Calculations on the MgY3Ir2RhZn2 (010) surface (space group Amm2) (thickness t = 6.2 Å) with HSE06 yield a DOS within ~0.2 eV of E_F of 0.469 states/eV per atom.
Calculations on ordered Sc0.8Ga0.2N (space group Immm) with MACE-MPA-0+D3(BJ) (machine-learned potential) yield a mean atomic volume of 10.9 Å^3/atom.
Calculations on the V3Ir (110) surface (space group Fm-3m) (thickness t = 6.3 Å) with PBEsol yield a surface energy per unit area of 3.10 J m⁻².
Calculations on the Pt2Pd8Bi (100) surface (space group C2/m) (thickness t = 20.7 Å) with PET-OMAD-S (machine-learned potential) yield a surface energy per unit area of 2.12 J m⁻².
Calculations on Sc4AsSb3 (space group Cmmm) with r2SCAN+SOC yield a DOS within ~0.4 eV of E_F of 0.166 states/eV per atom.
Calculations on NiAg2Cu3Ir (space group Cm) with MACE-MPA-0 (machine-learned potential) yield an isotropic aggregate V_S of 1.923 km/s and a Debye temperature Θ_D from the average sound velocity of 267.9 K.
With r2SCAN, we obtain for the (110) surface of ErTl (space group Pm-3m) (10.6 Å film) (remark: doubtful: the cells may be in different spin or electronic states, so their differences needn't come from the stated change) a surface energy per unit area of 0.75 J m⁻².
With MACE-MPA-0 (machine-learned potential), we obtain for Nb substituting for Hf (NbHf) (site 1 of 3) in Hf5RuZn4 (space group P4/mmm) (substituted fraction x = 1/20) a ΔE_sub of 0.53 eV.